CH2CHCH2(a) → CH2CHCH(a) + H(a) on CoSi2(110)-Co/Si; rev-vdW-DF2 (remark: not checked against measurements); reaction energy with each species adsorbed separately: -0.18 eV
reaction NH3* → NH2* + H* on Mo(110) with 1.1 toluene per nm² preadsorbed, 1.75 nm² of surface per periodic cell; RPBE//rev-vdW-DF2 (remark: not checked against measurements); reaction energy with each species adsorbed separately: -0.78 eV
bare Al(111), reaction W(CO)5* → W(CO)4* + CO* (further dissociation; following W(CO)6 → W(CO)5* + CO*; the grafted W is bonded to three Al of the surface), 1.10 nm² cell; rev-vdW-DF2//r2SCAN+rVV10 (remark: not checked against measurements); ΔE_rxn: 0.56 eV; reaction energy to the product at the most stable site found: 0.42 eV
cyclo[CH(SiH2)CHCHCHCH](ads) → cyclo[CH(SiH)CHCHCHCH](ads) + H(ads) on Si/Ti-terminated TiSi2(131) (C54 structure, axes a < b < c); rev-vdW-DF2 (remark: not checked against measurements; an adsorbate has partly split); reaction energy with each species adsorbed separately: -0.13 eV
otherwise H-covered Si(001)-2×1, reaction GeCl3* + H* → GeCl2* + HCl(g) (elimination from an adsorbed fragment; the group's Cl leaves with the other site's H) at the two atoms of one dimer (Si-GeCl3 and Si-H), 2.36 nm² cell; HSE06-D3(BJ)//r2SCAN+rVV10 with a CCSD(T) cluster correction (remark: not checked against measurements; the path's product lies well above the lowest); energy of reaction including desorption of the gaseous product: 3.25 eV; reaction energy to the adsorbed products, before desorption: 3.00 eV; desorption energy of the gas-phase product: 0.25 eV
dmap dissociation from adsorbed AlH(dmap) on Al-terminated Ni2Al3(10-11), dmap: 1-dimethylamino-2-propoxide; r2SCAN+rVV10//rev-vdW-DF2 (remark: this method puts whole depositions too far uphill); reaction energy with each species adsorbed separately: -0.08 eV
reaction Zr(MeCp)* → Zr* + (MeCp)* on Al-terminated D023-ZrAl3(110); RPBE//rev-vdW-DF2 (remark: this method puts whole depositions too far uphill); reaction energy with each species adsorbed separately: 2.00 eV
the reaction cyclo[C(CHCH)CH(O)CHCHCH]* → cyclo[C(CHC)CH(O)CHCHCH]* + H* on Rh(100); rev-vdW-DF2 (remark: not checked against measurements); reaction energy with each species adsorbed separately: -0.02 eV
surface reaction SiFI2_ads → SiFI_ads + I_ads on NiSi(010) terminated by both Ni and Si atoms (axis convention b < a < c); rev-vdW-DF2 (remark: not checked against measurements); reaction energy with each species adsorbed separately: -0.85 eV
CH3OH* + F* -> CH3O* + HF* on Pt (111); RPBE//rev-vdW-DF2 (remark: not checked against measurements); reaction energy with each species adsorbed separately: 0.11 eV
otherwise hydrogen-terminated 4H-SiC(11-20) surface, reaction AlCl3(g) → AlCl2* + Cl* (dissociative adsorption; AlCl2 goes to the C atom and Cl to the Si atom) at two bonded surface atoms (bare Si and bare C), calculated in a cell of 1.07 square nanometers; rev-vdW-DF2//r2SCAN+rVV10 (remark: not checked against measurements); ΔE_rxn (separated reactants → product): -2.83 eV
glassy GeS2, reaction Ge-S + HCl → Ge-Cl + H-S of one molecule with one Ge-S bond, for one 2.15 Å Ge–S bond chosen for its low-energy transition state, attacked Ge coordinated by 3 S, leaving S by 2 Ge, Ge–S–Ge angle 105°; r2SCAN on r2SCAN+rVV10 geometries (remark: the same calculation in r2SCAN+rVV10 missed its lab check on reaction energies; a learned potential made the glass; other bonds change too; the molecule splits at another bond first; includes a settling of the glass itself); energy change on reaction, starting from the free gas and the gas-free glass (negative when favoured): -0.98 eV
Al3Ta(110) surface reaction CH3CH(CH2)CH3* → CH3C(CH2)CH3* + H* (Al-terminated slab, 17.2 at./nm² of preadsorbed Al), 1.4 nm² of surface per periodic cell; optB88-vdW//rev-vdW-DF2 (remark: not checked against measurements; the surface itself rearranges); reaction energy with each species adsorbed separately: 0.43 eV
BH3(ads) → BH2(ads) + H(ads) on Me-amd-precovered (2.5 nm⁻²) Ir(111), 1.61 nm² cell, Me-amd: N,N'-dimethylacetamidinate; rev-vdW-DF2 (remark: not checked against measurements); reaction energy with each species adsorbed separately: 0.03 eV
SiH4* → SiH3* + H* over Si-terminated Mo3Si(110) in the presence of 3.0 CO per nm², 1.35 nm² of surface per periodic cell; optB88-vdW//rev-vdW-DF2 (remark: not checked against measurements); reaction energy with each species adsorbed separately: 0.23 eV
MoSi2(110) surface step SiHBr2(a) → SiBr2(a) + H(a) (tetragonal phase, Mo/Si-terminated); r2SCAN+rVV10//rev-vdW-DF2 (remark: not checked against measurements); reaction energy with each species adsorbed separately: 0.05 eV